First-principles data

HLi3O4Te (P21/m) by r2SCAN+rVV10 shifted to the HSE06 gap -> absorption threshold for vertical transitions at α = 1 μm⁻¹ 5.21 eV, calculated blueshift of the absorption onset from the bandgap 0.20 eV, absorption threshold for vertical transitions at α = 10 μm⁻¹ 5.38 eV, α at 589 nm (direct transitions only) 0.00 per μm, ideal solar cell efficiency for a 0.5 μm thick absorber with direct absorption only 0.0 %